First-principles data

The initial uptake of bis(ethylbenzene)molybdenum after the inhibitor bis(dimethylamino)dimethylsilane (100 Pa; a layer with a one-molecule gap in each cell wherever it stays) on bare molybdenum(110) versus amorphous SiO2, OH coverage 4.1 nm⁻² (precursor at 10 Pa) was studied in transition-state theory on r2SCAN+rVV10 (no better than guessing on published processes) (remark: this method missed its lab check on sticking probabilities; first steps on ideal surfaces, not a film's selectivity; one patch of a glass that a learned potential made; the slab has a lower form; this approach missed its lab check on selectivity; uptake on Mo(110) may be too high; uptake on SiO2 is rough), where its log10(R_Mo(110)/R_SiO2) for uptake at 150 °C equals 26.4, its log10(R_Mo(110)/R_SiO2) for uptake at 250 °C equals 22.5 and its log10(R_Mo(110)/R_SiO2) for uptake at 350 °C equals 19.9.